Simulation summary

revPBE gives a 2D form of 3R-moly disulfide (1 layer thick) an electron affinity of 4.04 eV. In experiments on MoS2 (P63/mmc), the electron affinity is 4 eV.
DFT-PBEsol predicts that the (11$\bar{2}$0) surface of AsHg$_{2}$I (space group R3m) (6.7-Å-thick slab) has an electron affinity of 3.94 eV.
PBE0@PBE predicts that a 2D form of O$_{4}$Pb$_{3}$Sn (space group I4mm) (3-layer slab) (remark: doubtful) has an electron affinity of 1.60 eV.
HSEsol predicts that the (001) surface of HfGeO4 (space group P2/c) (7.4 Å film) has an electron affinity of 2.67 eV.
DFT (LDA) predicts that the (11$\bar{2}$0) surface of CGeSiSn (space group P3m1) (3.7-Å-thick slab) has an electron affinity of 4.26 eV.
DFT-r2SCAN gives the (1 0 0) surface of t-hafnium(IV) oxide (7.2-Å-thick slab) an electron affinity of 1.94 eV. Experimentally, HfO2 (phase not stated) has an electron affinity of 2.7 eV.
DFT-PBE gives a 2D form of Pt$_{2}$Se$_{6}$V (space group C2/m) (2-layer slab) an electron affinity of 4.78 eV.
HSE06@PBE predicts that the (11$\bar{2}$0) surface of alpha-silver gallate (space group R$\bar{3}$m) (9.0-Å-thick slab) has an electron affinity of 4.30 eV.